Simulation summary

formula & symmetry & system & method & remark & principal value of A(⁴⁷Ti) with the smallest magnitude [MHz] & principal value of A(⁴⁷Ti) with the second-largest magnitude [MHz] & principal value of A(⁴⁷Ti) with the largest magnitude [MHz] & core spin-polarisation contribution to the ⁴⁷Ti Fermi contact term [MHz] \\
\hline
rutile titanium dioxide & P4$_2$/mnm & complex of Mg at the Ti position and Al at the Ti position (MgTi–AlTi), charge 0, spin 1/2, about C1 symmetry, nucleus: Ti with 6 O at 1.80 to 2.11 Å, 3.93 Å from the atom with the most spin & HSE06 & a lower, rearranged state exists & -0.48 & -0.57 & -1.31 & -0.06 \\